[DFT (r2SCAN)] magnesium rhodium selenide Mg2RhSe4 in Imma: magnetization M = 0.0 μ_B/atom
[r2SCANh] Li3TlO2 in C2: magnetization M = 0.0 μ_B/atom
[DFT (PBE)] sodium indium telluride NaInTe2 in I4/mcm: magnetization M = 0.0 μ_B/atom
[DFT (r2SCAN)] RhBe2 intermetallic in Cmcm: magnetization M = 0.0 μ_B/atom
[r2SCAN+rVV10] rubidium lithium tungsten chloride Rb2LiWCl6 in Fm-3m: magnetization M = 0.0 μ_B/atom
[hybrid DFT (HSE06)] strontium mercury oxide SrHgO2 in R-3m: magnetization M = 0.0 μ_B/atom
[r2SCANh] Ge1 S2 in I-42d: magnetization M = 0.0 μ_B/atom
[DFT (r2SCAN)] lithium gadolinium molybdenum oxide LiGd2MoO6 in P-1: magnetization M = 0.0 μ_B/atom
[DFT (r2SCAN)] Mn2Au intermetallic in I4/mmm: magnetization M = 0.0 μ_B/atom
[DFT (r2SCAN)] lanthanum copper rhenium oxide La4Cu3ReO12 in R3m (remark: the magnetic order is undecided): magnetization M = 0.1 μ_B/atom
[DFT (r2SCAN)] vacancy-ordered double perovskite Cs2TiBr6: magnetization M = 0.0 μ_B/atom
[DFT (PBE)] cesium gadolinium chloride Cs3GdCl6 in P21/c: magnetization M = 0.7 μ_B/atom